- MnAl2O5 [Cmcm]: hybrid DFT (HSE06) calculated E_g (direct) 2.71 eV